Q: What does EAM (force field) give for Mo4W3 (Fmm2) (-1.6% uniaxial strain parallel to [001])?
A: The ΔE vs. the undeformed cell is 4.514 meV per atom and the applied uniaxial stress (σ > 0 for tension) is -5.699 GPa.